Computed values

At the r2SCAN+D3(BJ) level, SrMnAs (P4/nmm, No. 129) (remark: not the ground state; doubtful: it relaxed to a cell whose proportions differ from the given one's by over 8%) shows a DOS within ~0.2 eV of EF of 0.346 states/eV per atom, an electron spin polarization in an energy window around EF of -73.84 %, a Hill-averaged shear modulus GH of 20.79 GPa, an isotropic Young's modulus in the Voigt–Reuss–Hill (VRH) scheme of 48.84 GPa, a C11 of 102.4 GPa and a C12 of 20.60 GPa.

At the PBEsol level, BaMg2Zn2 (I4/mmm, No. 139) shows a DOS within ~0.2 eV of EF of 0.767 states/eV per atom, a direction-averaged Drude plasma frequency of 5.231 eV, an intraband plasma frequency ωp (E ∥ ab) of 5.309 eV, a c-axis unscreened plasma energy of 5.072 eV, an orientationally averaged ρλ figure of merit of 11.78 10⁻¹⁶ Ω m² and a resistivity–mean free path product in the basal plane of 10.58 10⁻¹⁶ Ω m².

At the HSE06 level, Al3N2As (P3m1, No. 156) shows a DOS within ~0.2 eV of EF of 0.106 states/eV per atom.

According to PBEsol, Pb7Se6Te (R3m, No. 160) has a harmonic average of the effective mass of holes over crystal directions of 0.565 m₀.

According to rev-vdW-DF2, CoPt2Ni (C2/m, No. 12) has a magnetization M of 0.85 μB/atom.

At the PBEsol+D3(BJ) level, Cs3RbSr2Ca2As4 (Fmm2, No. 42) (remark: doubtful: it includes the strain energy of another functional's geometry) shows a ΔH_mix relative to Rb2SrCaAs2 (P-4m2) and Cs2SrCaAs2 (P-4m2) of 1.323 meV per atom.

According to PBEsol, ZrCoZnIn (F-43m, No. 216) has a ΔEf of -0.24 eV/atom.

According to MACE-MPA-0 (machine-learned potential), YCoIn2 (Cmcm, No. 63) has a V/N of 20.8 Å3/atom.